- HfTi$_{2}$N$_{3}$ (P-3m1), (10-10) slab, slab thickness = 10.6 Å: PBEsol density of states within about 0.2 eV of the Fermi energy 0.461 states/eV per atom
- ScInN$_{2}$ (P3m1): PBEsol stiffness matrix element C33 156.7 GPa, stiffness matrix element C44 48.48 GPa